DFT results

Within r2SCAN meta-GGA, Pd4Se (Fdd2, no. 43) is found to have a density of states at the Fermi energy of 0.50 per eV per atom.
MnPd6Sb (P4/mmm, no. 123) was studied in r2SCAN meta-GGA, where its density of states at the Fermi energy equals 0.49 per eV per atom.
Pt2HfSi (Cmcm, no. 63) was studied in r2SCAN meta-GGA, where its density of states at the Fermi energy equals 0.34 per eV per atom.
Within r2SCAN meta-GGA, LaYAl2 (Fm-3m, no. 225) is found to have a density of states at the Fermi energy of 0.35 per eV per atom.
Within r2SCAN+rVV10, La4Si4I3 (C2/m, no. 12) is found to have a density of states at the Fermi energy of 0.27 per eV per atom.
Within r2SCAN meta-GGA, Sc2Rh5AlB2 (P4/mbm, no. 127) is found to have a density of states at the Fermi energy of 0.25 per eV per atom.
Within r2SCAN meta-GGA, Y3MgRuIr2Zn2 (Amm2, no. 38) is found to have a density of states at the Fermi energy of 0.35 per eV per atom.
Within r2SCAN meta-GGA, Ta3Fe2Ru (P4/mmm, no. 123) is found to have a density of states at the Fermi energy of 0.58 per eV per atom.
BaRh6Bi4 (P-6m2, no. 187) was studied in r2SCAN meta-GGA, where its density of states at the Fermi energy equals 0.51 per eV per atom.
Within r2SCAN meta-GGA, La4Ag3Au (Pm, no. 6) is found to have a density of states at the Fermi energy of 0.65 per eV per atom.
Within r2SCAN+rVV10, Cs2In2Cl5 (Imma) is found to have a density of states at the Fermi energy of 0.095 per eV per atom.
ZrPdAl (P-62m, no. 189) was studied in r2SCAN meta-GGA, where its density of states at the Fermi energy equals 0.30 per eV per atom.